We ran r2SCAN on Al12CaSi4O27 (No. 147) and found that its B/G is 1.59, its v_l is 10.3 km/s, its transverse acoustic velocity is 6.05 km/s, its Debye-averaged speed of sound is 6.70 km/s, its Debye temp. is 965 K and its minimum lattice thermal conductivity is 2.9 W/m·K.

We ran r2SCAN on InAuYCa (No. 99) (remark: metallic, and in good metals electrons carry most of the heat) and found that its B/G is 1.93, its v_l is 3.63 km/s, its transverse acoustic velocity is 2.01 km/s, its Debye-averaged speed of sound is 2.24 km/s, its Debye temp. is 226 K and its minimum lattice thermal conductivity is 0.49 W/m·K.

We ran r2SCAN on AlIr2O6 (P321) (remark: metallic, and in good metals electrons carry most of the heat) and found that its B/G is 2.03, its v_l is 6.77 km/s, its transverse acoustic velocity is 3.69 km/s, its Debye-averaged speed of sound is 4.11 km/s, its Debye temp. is 571 K and its minimum lattice thermal conductivity is 1.7 W/m·K.

We ran r2SCAN on Sc3Y5S8 (No. 166) (remark: metallic, and in good metals electrons carry most of the heat) and found that its B/G is 2.02, its v_l is 6.20 km/s, its transverse acoustic velocity is 3.39 km/s, its Debye-averaged speed of sound is 3.78 km/s, its Debye temp. is 415 K and its minimum lattice thermal conductivity is 0.98 W/m·K.

We ran r2SCAN+rVV10 on Ba2CaAg3Bi4 (P-4m2) (remark: metallic, and in good metals electrons carry most of the heat) and found that its B/G is 2.25, its v_l is 3.04 km/s, its transverse acoustic velocity is 1.61 km/s, its Debye-averaged speed of sound is 1.79 km/s, its Debye temp. is 171 K and its minimum lattice thermal conductivity is 0.36 W/m·K.

When PdNi5 (No. 65) is calculated with r2SCAN (remark: metallic, and in good metals electrons carry most of the heat), the B/G is 2.28, the v_l is 5.83 km/s, the transverse acoustic velocity is 3.07 km/s, the Debye-averaged speed of sound is 3.43 km/s, the Debye temp. is 454 K and the minimum lattice thermal conductivity is 1.3 W/m·K.

When TiFeZn (I4mm) is calculated with r2SCAN (remark: metallic, and in good metals electrons carry most of the heat), the B/G is 3.82, the v_l is 4.82 km/s, the transverse acoustic velocity is 2.12 km/s, the Debye-averaged speed of sound is 2.40 km/s, the Debye temp. is 296 K and the minimum lattice thermal conductivity is 0.87 W/m·K.

When Al2Ag5 (No. 12) is calculated with r2SCAN (remark: metallic, and in good metals electrons carry most of the heat), the B/G is 3.89, the v_l is 4.14 km/s, the transverse acoustic velocity is 1.81 km/s, the Debye-averaged speed of sound is 2.05 km/s, the Debye temp. is 239 K and the minimum lattice thermal conductivity is 0.66 W/m·K.